{"formula": "C DB (three Si back bonds) with the DB atom replaced by As near the interface of SiO2 on the (0001) and (000-1) faces of 4H-SiC", "case": "1.0 Å into the 4H-SiC from interface 2, the C face, (000-1), of 4H-SiC against SiO2", "xc": "HISS", "remark": "one site in one model; shallow levels aren't counted", "favored charge state with the Fermi energy at the 4H-SiC VBM [e]": 1, "q(EF = EC), 4H-SiC [e]": 0.00}
{"formula": "hydroxylated (0001) surface of wurtzite ZnO with 5.6 bridging OH groups per nm²", "case": "Si atom (in C4H13N2Si; bonded to H and 2 N, and to O of the surface) of the adsorbed product of the step O-H* + SiH(NMe2)3 → O-SiH(NMe2)2* + HNMe2, coverage 0.92 per nm²", "xc": "r²SCAN on r²SCAN+rVV10 geometries", "remark": "the slab has an unscreened polarization field; the product may have lower forms", "ground-state partial charge on Si from Bader analysis [e]": 3.00, "final-state Bader charge of Si, including the core-hole charge [e]": 2.82, "adsorbate's uptake of Bader electrons in response to core ionisation (overstates the charge transfer)": 0.29}
{"formula": "low quartz (SiO2)", "case": "B-Mg pair (B_Si–Mg_Si), in its lowest form at each charge", "xc": "HSE06 hybrid DFT", "remark": "not checked against measurements", "V_rel (q = 0) [Å³]": -1.3}
{"formula": "Pd_n (n = 3) on O-precovered W(110) (½ ML O in threefold hollows, 2×1 periodicity)", "case": "lowest form found, unreacted with the surface", "xc": "DFT (PBEsol)", "remark": "the same calculation in r2SCAN+rVV10 missed its lab check; rests on an intact structure that is metastable against reacting with the surface", "energy gain per atom on clustering of isolated adatoms (positive if clustering is favorable) [eV]": 0.15, "reaction energy for cluster(N) → cluster(N−1) + isolated adatom, all adsorbed [eV]": 0.28, "energy per atom above the bulk-metal reference [eV]": 0.10, "binding energy per atom relative to free atoms (positive = bound) [eV]": 4.35}
{"formula": "shorted capacitor of tetragonal (P4mm) PbZr0.5Ti0.5O3 (001) between Ru(0001) electrodes", "case": "11 cation planes thick, ending in (Zr,Ti)O2, ordered alloy, hcp Ru strained to fit the film, abrupt single-domain model", "xc": "TASK on r²SCAN+rVV10 geometries", "remark": "the same calculation in HSE06 missed its lab check", "n-type SBH (polarization away from the interface) [eV]": 1.13, "electron SBH at the interface on the head side of the polarization vector [eV]": 0.79, "depth of the valence-band maximum below the electrode Fermi level (P away from the interface) [eV]": 2.29, "hole SBH at the interface on the head side of the polarization vector [eV]": 2.63}
{"formula": "4H-SiC", "case": "C-Si pair (C_Si–Si_C), 4H polytype, charge +1, spin 1/2, on the hexagonal site of C and the quasi-cubic site of Si, about Cs symmetry, nucleus: Si with 1 C at 1.84 Å and 3 Si at 2.21 to 2.27 Å, part of the defect and with the most spin", "xc": "r²SCAN on HSE06 geometries", "remark": "the isotropic part lacks core polarization", "Si-29 contact hyperfine constant [MHz]": -43.9, "²⁹Si anisotropic HFCC A_aniso (A∥ = A_iso + 2A_aniso) [MHz]": -41.3}
{"formula": "alpha-Al2O3", "sg": "R-3c", "case": "Si on Al's site, net spin 1 μB at charge 0 and 0 μB at charge -1, in a metastable form at charge 0", "xc": "r2SCAN meta-GGA", "remark": "it has rearranged away from the named sites; one charge is never the lowest (negative U); such values missed their lab check", "full width at half maximum of the emission band at 0 K for hole capture at charge -1 [eV]": 0.86}
{"formula": "cassiterite (SnO2)", "case": "Tc-on-Sn substitution (Tc_Sn), charge +2, spin 1/2, about D2h symmetry, nucleus: Sn with 6 O at 2.04 to 2.17 Å, 3.76 Å from the atom with the most spin, mean of 4 alike", "xc": "HSE06 hybrid DFT", "spin-up minus spin-down electron count in the atom's Voronoi cell [electrons]": 0.003, "integrated s spin density inside the atomic PAW sphere [electrons]": 0.001, "Np↑ − Np↓ in the atom's PAW sphere [electrons]": 0.002, "d contribution to the site's PAW-sphere spin magnetisation [electrons]": 0.002}